Q: What does rev-vdW-DF2 give for an ordered monolayer of the phosphonic acid C8H19O3P (R-PO(OH)2 → RPO3H* + ½ H2, R = octyl) on bare Rh(111) surface (areal density 4.02 nm⁻², 1-molecule supercell) (remark: this kind of calculation missed its lab check)?
A: The monolayer thickness (top atom of the uncoated surface to top atom of the molecules, excluding H) is 10.0 Å.